Simulation summary

* MgCd3F8 [Immm]: r2SCAN+D4 lowest q = 0 optical phonon frequency ν_opt (minus sign if imaginary) 14.28 cm^-1, ⟨ε_∞⟩ 2.317, long-wavelength refractive index n_∞ averaged over polarisation directions 1.522
* orthorhombic NiSiGe [Pmn21, orthorhombic]: PBEsol bulk modulus B_0 137 GPa
* Ga2Al3P3Sb2 [R3m], on the lattice of Ga2Al3P3As2: HSE06 calculated minimum direct energy gap 0.771 eV
* cubic CoMn2Ge [F-43m, cubic], +1.5% uniaxial strain along [001]: HSE06 lowest q = 0 optical phonon frequency ν_opt (minus sign if imaginary) 146.3 cm^-1
* tetragonal In2B2AsSb3 [P-4m2, tetragonal]: HSE06 bulk modulus B_0 71 GPa
* rhombohedral Al4Pt3Co [R3, rhombohedral], at 6 GPa: r2SCAN-L mean atomic volume 13.6 Å3/atom
* tetragonal AuTa2Si [P4/mmm, tetragonal]: PBEsol N(E) within ~0.2 eV of E_F 0.526 states/eV per atom, avg. Fermi velocity v_F 4.442 10⁵ m/s, directionally averaged bare plasma frequency 4.564 eV, unscreened plasma energy in the basal plane 4.870 eV, directionally averaged resistivity–mean free path product 12.87 10⁻¹⁶ Ω m², in-plane ρ_0 × λ (⊥ c) 11.49 10⁻¹⁶ Ω m²
* rhombohedral BiZnK4Sb [R3m, rhombohedral]: SCAN+rVV10 calculated electronic band gap 0.93 eV
* orthorhombic CuK2Cl [Cmcm, orthorhombic]: PET-MAD-S 1.6 (machine-learned potential) mean atomic volume 31.8 Å3/atom
* orthorhombic ZnRh2Ta [Pmmm, orthorhombic]: optB86b-vdW formation enthalpy -0.53 eV per atom
* wurtz-stannite Cu2MgSiSe4, -2.4% uniaxial strain along [010]: HISS+SOC calculated minimum direct energy gap 2.577 eV
* orthorhombic Mg2KCsSbAs [Imm2, orthorhombic]: r2SCAN effective mass of electrons 0.18 m_0